DFT-HSE06 run on Cu2MgGeS2Te2 (space group Fmm2) finished: calculated lowest direct band-gap energy E_dir = 1.105 eV
LC-ωPBE run on AgGa3As2S2 (space group P-4m2) finished: calculated lowest direct band-gap energy E_dir = 6.110 eV